Compound, System, Functional, Remark, Activation energy from the adsorbed reactant [eV]
"H loss from cyclo[CCHCH₂CHCHCHCHCH]* to the surface, giving cyclo[CCCH₂CHCHCHCHCH]* + H*, on Rh(100)", -, rev-vdW-DF2, this method missed its lab check, 0.46
reaction Mo(CH2CHCH2)Cp(CO)2* → Mo(CH2CHCH2)Cp(CO)* + CO* on Mo(110) precovered with 4.6 O per nm², 1.75 nm² cell, optB88-vdW//rev-vdW-DF2, the same calculation in rev-vdW-DF2 missed its lab check on clean surfaces' barriers, 0.38